Computed values

* high-temperature clinoenstatite (magnesium metasilicate), uniaxially strained by -1% along [010]: rigid-ion Morse (force field) strain energy 0.305 meV per atom, σ_uniaxial (tensile > 0) -0.866 GPa
* MgZnO2 (P4mm), +1.5% uniaxial strain along [001], other dimensions held: rigid-ion Morse (force field) strain energy 1.869 meV per atom, σ_uniaxial (tensile > 0) 4.138 GPa
* YMn6Sn6 (Y166) (P6/mmm), uniaxially strained by -1.2% along [0001]: SevenNet-l3i5 (machine-learned potential) strain energy 1.691 meV per atom, σ_uniaxial (tensile > 0) -2.575 GPa
* L10 CuAu (P4/mmm), (001) plane strained biaxially by +0.5%: EAM (force field) strain energy 0.282 meV per atom, mean biaxial stress (tension positive) 0.635 GPa
* VNbTiN3 (Imm2), uniaxially strained by +3% along [100]: SevenNet-l3i5 (machine-learned potential) strain energy 7.106 meV per atom, σ_uniaxial (tensile > 0) 7.728 GPa
* Ta2LuLaO8 (C2), +2% biaxial (001) strain at constant perpendicular cell length: PET-OMat-S+D3(BJ) (machine-learned potential) strain energy 9.633 meV per atom, mean biaxial stress (tension positive) 5.624 GPa
* titanium(IV) oxide(B) (C2/m), (001) plane strained biaxially by +1.6%: GFN1-xTB (tight binding) strain energy 4.727 meV per atom, mean biaxial stress (tension positive) 4.327 GPa
* InGaAl2O6 (Cm), -3% biaxial strain in the (100) plane: SevenNet-l3i5 (machine-learned potential) strain energy 17.14 meV per atom, mean biaxial stress (tension positive) -8.371 GPa
* WMoGeSi3 (Pm), +2% biaxial strain in the (001) plane, other dimensions held: PET-MAD-S 1.6 (machine-learned potential) strain energy 15.24 meV per atom, mean biaxial stress (tension positive) 8.569 GPa
* Cr2MnSb3 (P-3m1), +0.5% biaxial strain in the (0001) plane: SevenNet-l3i5 (machine-learned potential) strain energy 0.298 meV per atom, mean biaxial stress (tension positive) 0.495 GPa
* MgZn2O3 (I-4m2), -1.2% biaxial strain in the (001) plane: rigid-ion Morse (force field) strain energy 0.834 meV per atom, mean biaxial stress (tension positive) -0.971 GPa
* C15 Fe2Y, -4.5% biaxial (111) strain at constant perpendicular cell length: CHGNet 0.3.0 (machine-learned potential) strain energy 53.60 meV per atom, mean biaxial stress (tension positive) -13.48 GPa
* alpha-quartz silicon(IV) oxide (P3221), +2% biaxial (0001) strain at constant perpendicular cell length: GGA-PBE strain energy 2.693 meV per atom, mean biaxial stress (tension positive) 1.575 GPa
* Si2GeO6 (C222), -2.4% biaxial (001) strain at constant perpendicular cell length: PET-OMAD-S (machine-learned potential) strain energy 12.64 meV per atom, mean biaxial stress (tension positive) -5.922 GPa
* half-Heusler SnAuMg, uniaxially strained by +2.4% along [110]: PET-OMAD-S (machine-learned potential) strain energy 3.285 meV per atom, σ_uniaxial (tensile > 0) 2.015 GPa
* Pb2ZrTiO6 (P4mm), +1.6% biaxial strain in the (001) plane, other dimensions held: GGA-PBEsol strain energy 6.545 meV per atom, mean biaxial stress (tension positive) 4.793 GPa